DFT results

At the vdW-DF2 level, orthorhombic Mn2LiNaS4 [Pmm2, orthorhombic] (-0.5% biaxial strain in the (001) plane) (remark: not the ground state) shows a density of states within about 0.2 eV of the Fermi energy of 0.430 states/eV per atom, a spin polarisation near the Fermi level of 67.55 % and a maximum local spin moment of 3.845 Bohr magnetons.